Computed values

## amorphous InGaZnO4 of low density (4.75 g/cm³), In atom (bonded to 4 O at 2.01 to 2.12 Å), defect-free, quenched sample 6
r2SCAN with semicore states results
remark: such values missed their lab check, which had only other elements; a learned potential made the glass; the sign means little, as η is near 1
quadrupole coupling C_Q of ¹¹⁵In: 314 MHz